With r2SCAN meta-GGA, we obtain for a single Si vacancy in the near-interface region of Al₂O₃ on (001)-oriented Si (3.0 Å into the Si from interface 2, the lower (001) face of Si against Al2O3, at a site bonded to 4 Si, Fermi level at the VBM of Si, against Si) (remark: one site in one model; includes a wider rearrangement of the stack; not checked against measurements) a formation energy (q = -2) of 5.12 eV. Calculations on an In-on-La substitution (In_{La}) in rhombohedral LaAlO₃ with r2SCAN meta-GGA yield a Bader charge on In for defect charge state q = 0 of 1.93 e and a Bader charge on In for defect charge state q = -2 of 0.82 e. With RPBE//r2SCAN+rVV10, we obtain for the etch step (*N)2SiF2 + H(g) → (*N)SiF2• + *NH (H• breaking the Si-N back bond, from the N side; once the site has reacted with 1 HF) on amorphous Si3N4 with 4.3 F and 4.3 NH per nm² (at a site with one Si that starts bonded to F at 1.58, F at 1.58, N at 1.72 and N at 1.74 Å, whose 1.74 Å bond breaks, 1.16 nm² cell) (remark: not checked against measurements; its edge-sharing tetrahedra may be unusually reactive; one patch of a glass that a learned potential made; one site of one small amorphous model; the surface is metastable, as it has a lower form) a ΔE (separated reactants → product) of -0.55 eV. With RPBE//rev-vdW-DF2, we obtain for the reaction SiBr2I* → SiBr2* + I* on Si-terminated Mo5Si3(110) (remark: not checked against measurements) a ΔE_rxn (species adsorbed separately) of -1.45 eV. Calculations on a native C interstitial next to Si on the C site (Cᵢ–Si_{C}) in 4H-SiC (4H polytype, charge +1, spin 1/2, on the quasi-cubic site of C, about Cs symmetry, nucleus: C with 4 Si at 1.82 to 1.87 Å, 2.7 Å from the atom with the most spin, mean of 2 alike) with DD-PBE0 on HSE06 geometries (remark: this charge is never the stable one) yield an A_iso(¹³C) of 13.1 MHz, a b(¹³C) (where A∥ = a + 2b) of 1.89 MHz and a net unpaired spin inside the atomic Voronoi polyhedron of 0.017 electrons. Calculations on Zn2SnO4 (P4122) with Sb on 12.5% of the Zn sites (3.1×10²¹ cm⁻³) (periodic array of neutral dopants, site beside 4 O, at the undoped r2SCAN lattice, site symmetry 2, no spin-orbit coupling) with LAK on r2SCAN geometries (remark: not checked against measurements; its carriers are neither clearly free nor bound) yield a mean energy of the Sb p level in the conduction band above the valence band edge of 5.34 eV, a bottom of the Sb p level in the conduction band (above the valence band edge) of 4.45 eV, a Sb p level top in the CB, measured from the VBM of 6.15 eV, an occupation of the Sb p-like state in the conduction band of 0.0 % and a share on Sb of the Sb p level in the conduction band of 38 %. With HISS, we obtain for an O vacancy defect next to a Mg-on-Si substitution (v_{O}–Mg_{Si}) in α-quartz SiO₂ (spin state with total moment 0 μB for defect charge 0 and 1 μB for defect charge -1, metastable form of the defect at charge -1) (remark: this method missed its lab check) an acceptor ionization energy (0/-) of 6.25 eV and a (0/-) thermodynamic transition level below the conduction band edge of 2.72 eV. With transition-state theory with Eckart tunneling on CCSD(T)//ωB97X-D3(BJ), we obtain for the gas-phase reaction Ti(OH)Br₃ + H₂O → Ti(OH)₂Br₂ + HBr (remark: the same calculation in ωB97M-V missed its lab check on rates; its basis overbinds saddles with such heavy atoms, so the barrier is probably too low) a log10 of the bimolecular rate constant in cm³/(molecule·s) at 100 °C (high-pressure limit) of -19.7, a log10 of the bimolecular rate constant in cm³/(molecule·s) at 200 °C (high-pressure limit) of -18.4, a log10 of the bimolecular rate constant in cm³/(molecule·s) at 300 °C (high-pressure limit) of -17.5 and a log10 of the bimolecular rate constant in cm³/(molecule·s) at 400 °C (high-pressure limit) of -16.9.